{"formula": "NbNiGe", "sg": "#62", "case": "(100) facet, 9.4 Å film", "xc": "PBEsol+DMFT", "long-time d-shell moment in the paramagnet (maximum over sites) [μB]": 0.302, "maximum short-time (τ = 0) d-shell moment [μB]": 1.814, "quasiparticle mass renormalization": 1.244}
{"formula": "TiNb3C2N2", "sg": "#139", "xc": "PBEsol+DMFT", "long-time d-shell moment in the paramagnet (maximum over sites) [μB]": 0.108, "maximum short-time (τ = 0) d-shell moment [μB]": 1.635}
{"formula": "TiFe2Al5", "sg": "#139", "case": "Al-site Ga (Ga_Al) (13-fold site), 1 in 20", "xc": "PBEsol+DMFT", "remark": "doubtful: the cells may differ in a second way, such as a distortion that only some of them made, so their differences needn't come from the stated change", "long-time d-shell moment in the paramagnet (maximum over sites) [μB]": 1.689, "maximum short-time (τ = 0) d-shell moment [μB]": 2.208}
{"formula": "FePt3", "sg": "P4/mmm", "case": "Si substituting for Pt (site 2 of 2), 1 in 24", "xc": "PBEsol+DMFT", "long-time d-shell moment in the paramagnet (maximum over sites) [μB]": 2.908, "maximum short-time (τ = 0) d-shell moment [μB]": 3.046}
{"formula": "MnZnTi2O6", "sg": "R3", "case": "In substituting for Zn, 1 in 4", "xc": "PBEsol+DMFT", "long-time d-shell moment in the paramagnet (maximum over sites) [μB]": 4.799, "maximum short-time (τ = 0) d-shell moment [μB]": 4.820}
{"formula": "AgCo3CuAl3", "sg": "#99", "xc": "PBEsol+DMFT", "long-time d-shell moment in the paramagnet (maximum over sites) [μB]": 1.399, "maximum short-time (τ = 0) d-shell moment [μB]": 1.770, "quasiparticle mass renormalization": 3.492}
{"formula": "VFe4Al3", "sg": "#123", "case": "Fe-site Pt (Pt_Fe) (14-fold site), 1 in 16", "xc": "PBEsol+DMFT", "long-time d-shell moment in the paramagnet (maximum over sites) [μB]": 0.574, "maximum short-time (τ = 0) d-shell moment [μB]": 1.799}
{"formula": "CoPt2", "sg": "#63", "case": "(001) facet, 3.8 Å film", "xc": "PBEsol+DMFT", "long-time d-shell moment in the paramagnet (maximum over sites) [μB]": 1.778, "maximum short-time (τ = 0) d-shell moment [μB]": 1.983, "quasiparticle mass renormalization": 4.638}
{"formula": "Sc2MoAl3", "sg": "#166", "case": "neutral Sc vacancy (V_Sc), 24-atom cell", "xc": "PBEsol+DMFT", "long-time d-shell moment in the paramagnet (maximum over sites) [μB]": 0.188, "maximum short-time (τ = 0) d-shell moment [μB]": 1.808}
{"formula": "Pt4NiCu5", "sg": "#12", "case": "(100) facet, 13.0 Å film", "xc": "PBEsol+DMFT", "long-time d-shell moment in the paramagnet (maximum over sites) [μB]": 0.463, "maximum short-time (τ = 0) d-shell moment [μB]": 1.051, "quasiparticle mass renormalization": 1.382}
{"formula": "Co3AgPd2Sb6", "sg": "#148", "xc": "PBEsol+DMFT", "long-time d-shell moment in the paramagnet (maximum over sites) [μB]": 0.233, "maximum short-time (τ = 0) d-shell moment [μB]": 1.355, "quasiparticle mass renormalization": 1.292}
{"formula": "HfMn8Al3", "sg": "#156", "xc": "PBEsol+DMFT", "long-time d-shell moment in the paramagnet (maximum over sites) [μB]": 1.506, "maximum short-time (τ = 0) d-shell moment [μB]": 2.494}
{"formula": "NiAsO4", "sg": "#109", "xc": "PBEsol+DMFT", "long-time d-shell moment in the paramagnet (maximum over sites) [μB]": 0.844, "maximum short-time (τ = 0) d-shell moment [μB]": 1.410, "quasiparticle mass renormalization": 3.369}
{"formula": "GeCu2O4", "sg": "#15", "case": "Ge-site Zn (Zn_Ge), 1 in 4", "xc": "PBEsol+DMFT", "long-time d-shell moment in the paramagnet (maximum over sites) [μB]": 0.609, "maximum short-time (τ = 0) d-shell moment [μB]": 0.910}
{"formula": "bis(hydrazine)manganese(II) chloride (MnN4H8Cl2)", "sg": "#12", "case": "neutral Cl vacancy (V_Cl), 45-atom cell", "xc": "PBEsol+DMFT", "long-time d-shell moment in the paramagnet (maximum over sites) [μB]": 4.864, "maximum short-time (τ = 0) d-shell moment [μB]": 4.877}
{"formula": "PdTeI", "sg": "#131", "case": "Te-site S (S_Te), 1 in 8", "xc": "PBEsol+DMFT", "long-time d-shell moment in the paramagnet (maximum over sites) [μB]": 0.025, "maximum short-time (τ = 0) d-shell moment [μB]": 0.798}
{"formula": "VMnGaC", "sg": "P-3m1", "case": "neutral N interstitial, 32-atom cell", "xc": "PBEsol+DMFT", "long-time d-shell moment in the paramagnet (maximum over sites) [μB]": 1.849, "maximum short-time (τ = 0) d-shell moment [μB]": 2.534}
{"formula": "Mg6YTi", "sg": "#123", "case": "neutral Ti on the Y site (Ti_Y), 32-atom cell", "xc": "PBEsol+DMFT", "long-time d-shell moment in the paramagnet (maximum over sites) [μB]": 2.161, "maximum short-time (τ = 0) d-shell moment [μB]": 2.594}
{"formula": "CsCl-type iron monoaluminide", "xc": "PBEsol+DMFT", "long-time d-shell moment in the paramagnet (maximum over sites) [μB]": 0.585, "maximum short-time (τ = 0) d-shell moment [μB]": 1.733}
{"formula": "zirconium vanadate (ZrV2O7)", "sg": "#205", "case": "O-site Br (Br_O) (next to 1 V), 1 in 28", "xc": "PBEsol+DMFT", "long-time d-shell moment in the paramagnet (maximum over sites) [μB]": 0.923, "maximum short-time (τ = 0) d-shell moment [μB]": 1.622}
{"formula": "TiCrN2", "sg": "#164", "case": "Cr-site Sn (Sn_Cr) (site 1 of 2), 1 in 12", "xc": "PBEsol+DMFT", "remark": "not the ground state", "long-time d-shell moment in the paramagnet (maximum over sites) [μB]": 2.913, "maximum short-time (τ = 0) d-shell moment [μB]": 3.137}
{"formula": "CoPtZn2", "sg": "#123", "case": "Zn-site Al (Al_Zn), 1 in 16", "xc": "PBEsol+DMFT", "long-time d-shell moment in the paramagnet (maximum over sites) [μB]": 0.852, "maximum short-time (τ = 0) d-shell moment [μB]": 1.518}
{"formula": "ScIrCoGa", "sg": "F-43m", "case": "Nb substituting for Sc, 1 in 8", "xc": "PBEsol+DMFT", "long-time d-shell moment in the paramagnet (maximum over sites) [μB]": 0.414, "maximum short-time (τ = 0) d-shell moment [μB]": 1.652}
{"formula": "ZrNi8Zn3", "sg": "#156", "xc": "PBEsol+DMFT", "long-time d-shell moment in the paramagnet (maximum over sites) [μB]": 0.168, "maximum short-time (τ = 0) d-shell moment [μB]": 0.998}
{"formula": "Mn3Fe3Ge2", "sg": "P-6m2", "xc": "PBEsol+DMFT", "long-time d-shell moment in the paramagnet (maximum over sites) [μB]": 2.691, "maximum short-time (τ = 0) d-shell moment [μB]": 3.115}
{"formula": "Zr3Ti2Ag", "sg": "#123", "xc": "PBEsol+DMFT", "long-time d-shell moment in the paramagnet (maximum over sites) [μB]": 0.154, "maximum short-time (τ = 0) d-shell moment [μB]": 1.645, "quasiparticle mass renormalization": 1.081}
{"formula": "NiBiTe", "sg": "P3m1", "xc": "PBEsol+DMFT", "long-time d-shell moment in the paramagnet (maximum over sites) [μB]": 0.046, "maximum short-time (τ = 0) d-shell moment [μB]": 0.973}
{"formula": "Nb2CrPt9", "sg": "#123", "xc": "PBEsol+DMFT", "long-time d-shell moment in the paramagnet (maximum over sites) [μB]": 4.220, "maximum short-time (τ = 0) d-shell moment [μB]": 4.322}
{"formula": "Cr3CAs", "sg": "Cmcm", "case": "(110) surface, 8.4 Å film", "xc": "PBEsol+DMFT", "remark": "not the ground state", "long-time d-shell moment in the paramagnet (maximum over sites) [μB]": 3.897, "maximum short-time (τ = 0) d-shell moment [μB]": 4.056}
{"formula": "LaCoSb2", "sg": "#129", "case": "(100) facet, 4.3 Å film", "xc": "PBEsol+DMFT", "long-time d-shell moment in the paramagnet (maximum over sites) [μB]": 0.221, "maximum short-time (τ = 0) d-shell moment [μB]": 1.417}
{"formula": "Hf3MoC2N2", "sg": "#5", "xc": "PBEsol+DMFT", "long-time d-shell moment in the paramagnet (maximum over sites) [μB]": 0.220, "maximum short-time (τ = 0) d-shell moment [μB]": 1.738, "quasiparticle mass renormalization": 1.143}
{"formula": "TiTaV2O6", "sg": "#146", "case": "neutral Ta on the vanadium site (Ta_V) (site 1 of 2), 40-atom cell", "xc": "PBEsol+DMFT", "long-time d-shell moment in the paramagnet (maximum over sites) [μB]": 2.534, "maximum short-time (τ = 0) d-shell moment [μB]": 2.735}